Simulation summary

PBEsol+DMFT at 600 K, paramagnetic predicts that MgNbO3 (R3c) (double counting: following, bands: pbesol, kelvin: 600) has a DMFT gap in the paramagnetic phase of 0.0 eV, a DFT+DMFT mass enhancement factor of 1.72, a Sommerfeld constant per formula unit calculated within DMFT of 25.9 mJ/(mol K²), a largest PM-state long-lived site magnetic moment along one axis calculated with DMFT of 0.57 μ_B and a largest DMFT instantaneous local moment m_inst along the spin quantisation axis of 1.51 μ_B.